First-principles data

orthorhombic As₃Co₄In [Imm2, No. 44]
functional: r²SCAN
Co 3d PDOS at E_F (states/eV/Co atom): 0.56
In 5s PDOS at E_F (states/eV/In atom): 0.018
In 5p PDOS at E_F (states/eV/In atom): 0.090
As 4s PDOS at E_F (states/eV/As atom): 0.023
As 4p PDOS at E_F (states/eV/As atom): 0.13

Zr4SnSiC2 [P-6m2]
functional: r²SCAN
Zr 4d PDOS at E_F (states/eV/Zr atom): 0.46
Sn 5s PDOS at E_F (states/eV/Sn atom): 0.009
Sn 5p PDOS at E_F (states/eV/Sn atom): 0.12
Si 3p PDOS at E_F (states/eV/Si atom): 0.29
C 2p PDOS at E_F (states/eV/C atom): 0.042

La2Rh4AuAs3 [P-4m2]
functional: r²SCAN
La 5d PDOS at E_F (states/eV/La atom): 0.32
La 4f PDOS at E_F (states/eV/La atom): 0.062
Rh 4d PDOS at E_F (states/eV/Rh atom): 0.47
Au 5d PDOS at E_F (states/eV/Au atom): 0.093
As 4s PDOS at E_F (states/eV/As atom): 0.010
As 4p PDOS at E_F (states/eV/As atom): 0.25

cubic HoNaO₈Pd₆ [Pm3̄, No. 200]
functional: r²SCAN
Ho 5d PDOS at E_F (states/eV/Ho atom): 0.004
Pd 4d PDOS at E_F (states/eV/Pd atom): 0.28
O 2p PDOS at E_F (states/eV/O atom): 0.053

tetragonal RhZn₃Zr₄ [P4/mmm, No. 123]
functional: r²SCAN
Zr 4d PDOS at E_F (states/eV/Zr atom): 0.64
Rh 4d PDOS at E_F (states/eV/Rh atom): 0.51
Zn 3d PDOS at E_F (states/eV/Zn atom): 0.009

cubic NPtSc₃ [Pm3̄m, No. 221]
functional: r²SCAN
Sc 3d PDOS at E_F (states/eV/Sc atom): 0.64
Pt 5d PDOS at E_F (states/eV/Pt atom): 0.23
N 2p PDOS at E_F (states/eV/N atom): 0.025

orthorhombic Mn₂PPd₈ [Immm, No. 71]
functional: r²SCAN
Mn 3d PDOS at E_F (states/eV/Mn atom): 0.16
Pd 4d PDOS at E_F (states/eV/Pd atom): 0.21
P 3p PDOS at E_F (states/eV/P atom): 0.44

orthorhombic SnTi₂Y [Cmcm, No. 63]
functional: r²SCAN
Y 4d PDOS at E_F (states/eV/Y atom): 0.65
Ti 3d PDOS at E_F (states/eV/Ti atom): 0.47
Sn 5s PDOS at E_F (states/eV/Sn atom): 0.004
Sn 5p PDOS at E_F (states/eV/Sn atom): 0.16

hexagonal C₃InNb₄ [P6₃/mmc, No. 194]
functional: r²SCAN
Nb 4d PDOS at E_F (states/eV/Nb atom): 0.46
In 5s PDOS at E_F (states/eV/In atom): 0.027
In 5p PDOS at E_F (states/eV/In atom): 0.12
C 2p PDOS at E_F (states/eV/C atom): 0.064

monoclinic BiSb₂Te₃Y₆ [C2/m, No. 12]
functional: r2SCAN+rVV10
Te 5p PDOS at E_F (states/eV/Te atom): 0.076

Y2CoAuC [P4/mmm]
functional: r²SCAN
Y 4d PDOS at E_F (states/eV/Y atom): 0.45
Co 3d PDOS at E_F (states/eV/Co atom): 0.52
Au 5d PDOS at E_F (states/eV/Au atom): 0.058
C 2p PDOS at E_F (states/eV/C atom): 0.096

Sc3Te4 [Cmmm]
functional: r2SCAN+rVV10
Sc 3d PDOS at E_F (states/eV/Sc atom): 0.68
Te 5s PDOS at E_F (states/eV/Te atom): 0.002
Te 5p PDOS at E_F (states/eV/Te atom): 0.047

monoclinic La₈Mg₂Sc [C2/m, No. 12]
functional: r²SCAN
La 5d PDOS at E_F (states/eV/La atom): 1.21
La 4f PDOS at E_F (states/eV/La atom): 0.12
Sc 3d PDOS at E_F (states/eV/Sc atom): 0.97

rhombohedral GaLaNiPd [R3m, No. 160]
functional: r²SCAN
La 5d PDOS at E_F (states/eV/La atom): 0.67
La 4f PDOS at E_F (states/eV/La atom): 0.10
Ni 3d PDOS at E_F (states/eV/Ni atom): 0.49
Pd 4d PDOS at E_F (states/eV/Pd atom): 0.18
Ga 4s PDOS at E_F (states/eV/Ga atom): 0.033
Ga 4p PDOS at E_F (states/eV/Ga atom): 0.69

monoclinic Ba₂Bi₄Mg₂Y [C2/m, No. 12]
functional: r2SCAN+rVV10
Ba 5d PDOS at E_F (states/eV/Ba atom): 0.053
Y 4d PDOS at E_F (states/eV/Y atom): 0.19
Bi 6s PDOS at E_F (states/eV/Bi atom): 0.006
Bi 6p PDOS at E_F (states/eV/Bi atom): 0.18

monoclinic NiPt₅ [C2/m, No. 12]
functional: r²SCAN
Ni 3d PDOS at E_F (states/eV/Ni atom): 0.55
Pt 5d PDOS at E_F (states/eV/Pt atom): 0.90

monoclinic Ni₂Pd₄Zn [C2/m, No. 12]
functional: r²SCAN
Ni 3d PDOS at E_F (states/eV/Ni atom): 1.43
Pd 4d PDOS at E_F (states/eV/Pd atom): 0.55
Zn 3d PDOS at E_F (states/eV/Zn atom): 0.010

monoclinic HfRuZn₁₁ [C2/m, No. 12]
functional: r²SCAN
Hf 5d PDOS at E_F (states/eV/Hf atom): 1.27
Ru 4d PDOS at E_F (states/eV/Ru atom): 0.96
Zn 3d PDOS at E_F (states/eV/Zn atom): 0.011

Ba2CuGa4Ge3 [P-4m2]
functional: r²SCAN
Ba 5d PDOS at E_F (states/eV/Ba atom): 0.36
Cu 3d PDOS at E_F (states/eV/Cu atom): 0.10
Ga 4s PDOS at E_F (states/eV/Ga atom): 0.12
Ga 4p PDOS at E_F (states/eV/Ga atom): 0.27
Ge 4s PDOS at E_F (states/eV/Ge atom): 0.066
Ge 4p PDOS at E_F (states/eV/Ge atom): 0.22

orthorhombic FeMoV₆ [Cmmm, No. 65]
functional: r²SCAN
V 3d PDOS at E_F (states/eV/V atom): 1.04
Mo 4d PDOS at E_F (states/eV/Mo atom): 0.46
Fe 3d PDOS at E_F (states/eV/Fe atom): 0.60

Na2AgNpSe4 [P2/m]
functional: r²SCAN
Ag 4d PDOS at E_F (states/eV/Ag atom): 0.39
Np 6d PDOS at E_F (states/eV/Np atom): 0.066
Np 5f PDOS at E_F (states/eV/Np atom): 0.36
Se 4p PDOS at E_F (states/eV/Se atom): 0.48

orthorhombic Cu₅MnSc₆ [Immm, No. 71]
functional: r²SCAN
Sc 3d PDOS at E_F (states/eV/Sc atom): 0.74
Mn 3d PDOS at E_F (states/eV/Mn atom): 0.46
Cu 3d PDOS at E_F (states/eV/Cu atom): 0.11

cubic CaGaPdY [F4̄3m, No. 216]
functional: r²SCAN
Ca 3d PDOS at E_F (states/eV/Ca atom): 0.27
Y 4d PDOS at E_F (states/eV/Y atom): 0.68
Pd 4d PDOS at E_F (states/eV/Pd atom): 0.29
Ga 4s PDOS at E_F (states/eV/Ga atom): 0.019
Ga 4p PDOS at E_F (states/eV/Ga atom): 0.82

orthorhombic Bi₂Mg [Cmcm, No. 63]
functional: r2SCAN+rVV10
Bi 6s PDOS at E_F (states/eV/Bi atom): 0.018
Bi 6p PDOS at E_F (states/eV/Bi atom): 0.52